r2SCAN+rVV10 run on triclinic C6H6CdN4 in P-1 finished: ∂Eg/∂p = -154 meV/GPa, calculated band-gap deformation potential dE_g/d ln V = 1.69 eV, calculated hydrostatic deformation potential of the lowest direct gap (dE/d ln V) = 1.57 eV, hydrostatic bulk modulus = 11.0 GPa
DFT (r2SCAN) run on triclinic Ag4SF in P-1 finished: ∂Eg/∂p = 2.6 meV/GPa, calculated band-gap deformation potential dE_g/d ln V = -0.17 eV, calculated hydrostatic deformation potential of the lowest direct gap (dE/d ln V) = 2.18 eV, hydrostatic bulk modulus = 63.1 GPa